{"formula": "gaseous SbHMe2⁺", "case": "doublet, cation of: hydridodimethylantimony", "xc": "ωB97X-D3(BJ)", "zero-point energy [eV]": 2.185}
{"formula": "CrO2 + Br channel of gas-phase CrO2Br dissociation", "xc": "PBE0-D3(BJ)//ωB97X-D3(BJ)", "remark": "not checked against measurements", "bond dissociation energy at 0 K [eV]": 2.93}
{"formula": "clean Ru(0001) surface", "case": "adsorbed product of the step EtSH → SEt* + H* (EtSH dissociates at a bond to H), coverage 0.99 per nm²", "xc": "r²SCAN on r²SCAN+rVV10 geometries", "remark": "the product may have lower forms", "work function with the adsorbate [eV]": 4.12}
{"formula": "ZnS (wurtzite), Ca content 16.7% of cation sites", "case": "stress-free, one quasi-random Zn40Ca8S48 cell, single domain", "xc": "hybrid DFT (HSE06)", "remark": "not checked against measurements; uncertain, as one strain is very soft", "piezoelectric constant d31 [pm/V]": -4.8, "piezoelectric constant d15 [pm/V]": -6.0}
{"formula": "reaction 11 Al(C2H5)3(g) + 2 Ta(CH3)3Cl2(g) → Ta2Al(s) + 6 Al(C2H5)2(CH3)(g) + 4 Al(C2H5)2Cl(g) + 13/2 C2H4(g) + 13/2 C2H6(g)", "xc": "ωB97M-V with measured sublimation enthalpies and rev-vdW-DF2's formation energy of the solid", "remark": "this method missed its lab check", "reaction enthalpy at 298 K [eV]": -3.35}
{"formula": "cyclo[CH(CH3)CH2CH2CH2CH2] adsorbed on Al/Sc-terminated Al3Sc(111)", "xc": "rev-vdW-DF2", "remark": "this method missed its lab check on binding energies", "harmonic free energy of adsorption at 10 Pa (200 °C) [eV]": 0.65, "harmonic free energy of adsorption at 10 Pa (300 °C) [eV]": 0.89, "harmonic free energy of adsorption at 10 Pa (400 °C) [eV]": 1.13}
{"formula": "α-SnO", "sg": "P4/nmm", "case": "Sr on Sn's site", "xc": "hybrid DFT (HSE06)", "distance from the Sr atom to its nearest neighbour, O (charge 0) [Å]": 2.41, "displacement of the Sr atom from the lattice site (charge 0) [Å]": 0.11}
{"formula": "H-elimination step cyclo[CCHCH2CHCHCH]* → cyclo[CCHCHCHCHCH]* + H* on an Co(0001) slab", "xc": "r²SCAN+rVV10//rev-vdW-DF2", "remark": "not checked against measurements", "reaction energy (each species adsorbed separately) [eV]": -0.63}
{"formula": "transition state of the gas-phase reaction MoOCl4 + Si(OOH)(OSiH3)3 → Mo(OOSi(OSiH3)3)(OH)Cl4", "case": "singlet path; second reactant: a molecular model of a hydroperoxide; surface modeled: silica", "xc": "ωB97X-D3(BJ)", "remark": "another of the model's groups binds in the highest saddle, which may lie too low", "H-O distance (breaking bond) [Å]": 1.31, "H-O Mayer bond order (breaking bond)": 0.37, "Mo-O distance (forming bond) [Å]": 2.18, "Mo-O Mayer bond order (forming bond)": 0.55, "H-O distance (forming bond) [Å]": 1.16, "H-O Mayer bond order (forming bond)": 0.54}
{"formula": "regular In-O bonding site near the all-amorphous interface of Al2O3 on InGaZnO4", "case": "3.3 Å into the amorphous InGaZnO4 from interface 2, total charge 0, reaction: In-O + H2 → In-H + H-O", "xc": "hybrid DFT (HSE06)", "remark": "one path at one site in one model; may include a change elsewhere in the stack; not checked against measurements", "energy of the initial state relative to the neutral site alone and H2 in the gas [eV]": 0.37, "energy of the transition state relative to the neutral site alone and H2 in the gas [eV]": 1.32}
{"formula": "MoO(HCl)(NH)Cl3 adsorbed on Mo/N-terminated β-Mo2N(001)", "xc": "rev-vdW-DF2", "remark": "some starts fell apart, so it may be short-lived", "net Bader charge on the adsorbate [e]": -1.93, "work function change on adsorption (one adsorbate per 1.08 nm²) [eV]": 0.87, "highest harmonic wavenumber of the adsorbate [cm-1]": 3169}
{"formula": "Si2Cl6 on Ni-terminated delta-Ni2Si(100) (axes b < a < c)", "xc": "optB88-vdW//rev-vdW-DF2", "remark": "the same calculation in rev-vdW-DF2 missed its lab check", "adsorption energy (negative if bound) [eV]": -1.19, "formation energy (against HCl(g), SiH4(g) and H2(g)) [eV]": -6.10}
{"formula": "gas-phase reaction Mn(MeCp)(CO)3 + HF → MnF(CO)3 + MeCpH", "xc": "ωB97M-V//PBE0-D3(BJ)", "remark": "not checked against measurements; the saddle lies below the separated products; unsure, as CCSD(T) disagrees; the barrier from the reactants' complex may be much higher", "activation enthalpy at 298 K (one step, from separated reactants) [kJ/mol]": 155.5, "Gibbs energy of activation at 298 K and 1 bar (one step, from separated reactants) [kJ/mol]": 194, "Gibbs energy of activation at 500 K and 1 bar (one step, from separated reactants) [kJ/mol]": 223, "Gibbs energy of activation at 700 K and 1 bar (one step, from separated reactants) [kJ/mol]": 251}
{"formula": "short-circuited NbN(111)/wz-ZnO(0001)/NbN(111) heterostructure with each electrode terminated by its N plane", "case": "8 cation planes thick, rock-salt NbN strained to fit the film, abrupt single-domain model, at the interface that the polarization points away from", "xc": "r²SCAN+rVV10", "remark": "not checked against measurements; an electrode reconstructed", "areal density of contacts from the film's O to the electrode's Nb [per nm²]": 11.1, "shortest length of contacts from the film's O to the electrode's Nb [Å]": 2.25, "mean length of contacts from the film's O to the electrode's Nb [Å]": 2.25}
{"formula": "bare W(110)", "case": "bis(ethylbenzene)molybdenum adsorbed on a full inhibitor layer of pyridine (bound by pyridine → C5H4N* + ½ H2; 4.7 per nm²), less one molecule per cell,, 1.48 nm² cell, gas at 10 Pa", "xc": "transition-state theory on rev-vdW-DF2//r²SCAN+rVV10", "remark": "not checked against measurements; a structure isn't fully relaxed; with estimated vibrations", "log10 of the equilibrium fractional coverage by the intact molecule, ignoring reactions (250 °C)": -4.3}
{"formula": "NiSi", "sg": "Pnma, orthorhombic", "case": "In diffusing by the vacancy mechanism, on Si's site, paired with a vacancy of Si, axes b < a < c", "xc": "PBEsol on r²SCAN geometries", "remark": "the same calculation in r2SCAN missed its lab check; an upper bound", "activation energy of diffusion at a fixed vacancy concentration [eV]": 1.40}
{"formula": "a-In-Ga-O (In:Ga = 1:1) containing an O_i defect", "case": "at a site where it rests at charge 0 as a peroxide ion, with O bonded to Ga at 1.92 Å, Ga at 2.08 Å, In at 2.56 Å, and O bonded to Ga at 2.07 Å, In at 2.12 Å", "xc": "DD-PBE0", "remark": "a learned potential made the glass; not checked against measurements, and a related check on crystals missed; a single hole may be bound too weakly; one site in one model", "effective correlation energy U [eV]": -0.34}
{"formula": "an adlayer of SiCl on Si-terminated PtSi(011) (axes b < a < c)", "case": "1.58 nm² cell", "xc": "rev-vdW-DF2", "remark": "the surface itself rearranges; at best metastable in rev-vdW-DF2", "work function (10.1 per nm²) [eV]": 5.37, "mean Bader charge per adsorbate (10.1 per nm²) [e]": 0.23}
{"formula": "Br-covered Au(111) (3.4 Br atoms per nm² on the terrace)", "case": "etch step *AuBr + *Br → AuBr2(g) (the Au is an adatom, and takes Br from the terrace), 1.16 nm² cell", "xc": "RPBE//r²SCAN+rVV10", "remark": "not checked against measurements", "reaction energy (to the adsorbed products, before desorption) [eV]": -0.63}
{"formula": "a-SiO2 terminated by OH at an areal density of 4.1 nm⁻²", "case": "loss peak (mostly the symmetric C-H stretch of CH3 bonded to N) in the infrared difference spectrum (after less before, reacting groups only, field normal to the surface, 20 cm-1 line width) of the step O-H* + O-Hf(C5H5)(NMe2)2* → (O)2Hf(C5H5)(NMe2)* + HNMe2 (earlier: HfCp(NMe2)3 binds at O-H and loses NMe2 as HNMe2), 1.5 nm² cell", "xc": "r²SCAN+rVV10", "remark": "such values missed their lab check in r2SCAN+rVV10; one small patch, and a learned potential made the glass; the product may have lower forms", "harmonic wavenumber [cm-1]": 2940}
{"formula": "gaseous Y(NHMe)2", "case": "name: bis(methylamido)yttrium", "xc": "ωB97M-V//ωB97X-D3(BJ)", "remark": "not checked against measurements", "adiabatic ionization energy [eV]": 5.21}
{"formula": "bare TiN(100)", "case": "N atom (in N2; bonded to N) of reacted N2O (split into N2 (on Ti) and O (on Ti)), coverage 0.86 per nm²", "xc": "r²SCAN on r²SCAN+rVV10 geometries", "remark": "other products may be lower", "Bader charge of N (ground state) [e]": 0.24, "Bader charge of N (with the core hole, counting its charge) [e]": -0.66, "adsorbate's gain of Bader electrons with the core hole (which overstates the charge transfer)": 1.09}
{"formula": "clean Cu(111) surface", "case": "Cl atom (in Cl4Mo; bonded to Mo, and to 2 Cu of the surface; one of 2 alike) of the adsorbed product of the step MoCl5 → MoCl4* + Cl*, coverage 1.14 per nm²", "xc": "PBEsol ΔSCF on r²SCAN+rVV10 geometries", "remark": "not checked against measurements; the product may have lower forms", "core-level Cl 2p3/2 binding-energy shift (relative to Cl bonded to H in gaseous HCl, after adding the adsorbate-free surface's work function) [eV]": -3.92}
{"formula": "the gas-phase reaction [Mg(acac)2]2 → 2 Mg(acac)2", "case": "acac: acetylacetonato", "xc": "a collision-limit estimate on ωB97M(2)//PBE0-D3(BJ)", "remark": "not checked against measurements", "log10 of an upper bound on the high-pressure rate constant in s⁻¹ (200 °C)": 5.7, "log10 of an upper bound on the high-pressure rate constant in s⁻¹ (300 °C)": 8.1, "log10 of an upper bound on the high-pressure rate constant in s⁻¹ (400 °C)": 9.8}